Simulation summary

PtSbTe in P2<sub>1</sub>3
functional: r2SCAN+rVV10
density: 10.40 g/cm³
energy above competing phases: 49 meV/atom
cohesive energy: 4.24 eV/atom
states at Fermi level: 0.43 per eV per atom

Na<sub>2</sub>BiCu<sub>4</sub>O<sub>8</sub> in P2/c
functional: r2SCAN
density: 5.64 g/cm³
energy above competing phases: 39 meV/atom
cohesive energy: 3.86 eV/atom

Mg<sub>2</sub>VN<sub>3</sub> in Cmc2<sub>1</sub>
functional: r2SCAN+rVV10
density: 3.30 g/cm³
energy above competing phases: -97 meV/atom
cohesive energy: 5.03 eV/atom

NaTa12Nb4W5Se2 in P4/mmm
functional: r2SCAN
density: 14.24 g/cm³
energy above competing phases: 40 meV/atom
cohesive energy: 7.18 eV/atom
states at Fermi level: 0.81 per eV per atom

TiTa<sub>2</sub>CN<sub>2</sub> in P6<sub>3</sub>/mmc
functional: r2SCAN
density: 11.90 g/cm³
energy above competing phases: 46 meV/atom
cohesive energy: 7.58 eV/atom
states at Fermi level: 0.16 per eV per atom

Cu<sub>8</sub>PdO<sub>9</sub> in C2/c
functional: HSE06
density: 6.35 g/cm³
energy above competing phases: -2 meV/atom

La<sub>3</sub>AlC in Imma
functional: r2SCAN
density: 5.35 g/cm³
energy above competing phases: 28 meV/atom
cohesive energy: 4.89 eV/atom
states at Fermi level: 0.36 per eV per atom

Mn<sub>2</sub>Co<sub>2</sub>Al<sub>7</sub> in C2/m
functional: r2SCAN
density: 4.61 g/cm³
energy above competing phases: 78 meV/atom
cohesive energy: 4.03 eV/atom
states at Fermi level: 0.25 per eV per atom

Ti<sub>2</sub>Ge<sub>3</sub>As in Cmcm
functional: r2SCAN
density: 6.57 g/cm³
energy above competing phases: 79 meV/atom
cohesive energy: 4.46 eV/atom
states at Fermi level: 0.26 per eV per atom

Sr<sub>3</sub>CrO<sub>5</sub> in P4/ncc
functional: r2SCAN
density: 4.76 g/cm³
energy above competing phases: 15 meV/atom
cohesive energy: 5.40 eV/atom

LuYO2(O2) in Cm
functional: r2SCAN
density: 7.26 g/cm³
energy above competing phases: 17 meV/atom
cohesive energy: 6.51 eV/atom

2H-silicon carbide in P6<sub>3</sub>mc
functional: r2SCAN
density: 3.22 g/cm³
cohesive energy: 6.44 eV/atom
experiment: density 3.2 g/cm³ (2H wurtzite, single crystal, X-ray density, X-ray diffraction); SiC (phase not stated): cohesive energy 1190 kJ/mol

NiCu<sub>6</sub>Zn<sub>8</sub> in Pm-3m
functional: r2SCAN
density: 8.29 g/cm³
energy above competing phases: 52 meV/atom
cohesive energy: 2.73 eV/atom
states at Fermi level: 0.31 per eV per atom

Ni<sub>9</sub>Rh<sub>3</sub>SnSb<sub>8</sub>Te<sub>7</sub> in P3m1
functional: r2SCAN
density: 7.99 g/cm³
energy above competing phases: 51 meV/atom
cohesive energy: 3.77 eV/atom
states at Fermi level: 0.38 per eV per atom

Cs<sub>9</sub>SbTe<sub>3</sub> in Pm-3m
functional: r2SCAN+rVV10
density: 3.97 g/cm³
energy above competing phases: 43 meV/atom
cohesive energy: 2.34 eV/atom

Ba<sub>2</sub>TaNbO<sub>5</sub>N in P4/nmm
functional: r2SCAN
density: 7.73 g/cm³
energy above competing phases: 23 meV/atom
cohesive energy: 6.63 eV/atom
states at Fermi level: 0.20 per eV per atom

Ba<sub>6</sub>VMo<sub>5</sub>O<sub>24</sub> in P-1
functional: r2SCAN+U
density: 4.80 g/cm³
energy above competing phases: 38 meV/atom

C15 CeOs<sub>2</sub>
functional: r2SCAN
density: 15.81 g/cm³
energy above competing phases: 15 meV/atom
cohesive energy: 6.96 eV/atom
states at Fermi level: 0.90 per eV per atom

LiCa<sub>4</sub>B<sub>3</sub>N<sub>6</sub> in Im-3m
functional: r2SCAN
density: 2.65 g/cm³
cohesive energy: 5.43 eV/atom
experiment: density 2.615 g/cm³ (cubic, X-ray density)

In<sub>5</sub>Te in P-3m1
functional: r2SCAN+rVV10
density: 6.86 g/cm³
cohesive energy: 2.72 eV/atom
states at Fermi level: 0.42 per eV per atom

Fe<sub>7</sub>Co<sub>8</sub>Al in Pm-3m
functional: r2SCAN
density: 8.08 g/cm³
energy above competing phases: 1 meV/atom
cohesive energy: 4.89 eV/atom
states at Fermi level: 0.25 per eV per atom

Na3LuY2(P2S6)3 in P-1
functional: r2SCAN+rVV10
density: 3.00 g/cm³
energy above competing phases: 0 meV/atom
cohesive energy: 4.18 eV/atom

Re4C2N in P63/mmc, no spin
functional: r2SCAN
density: 17.44 g/cm³
cohesive energy: 7.00 eV/atom
states at Fermi level: 0.353 per eV per atom

SrPb2NdGaTi3O12 in P21
functional: r2SCAN
density: 7.25 g/cm³
energy above competing phases: 20 meV/atom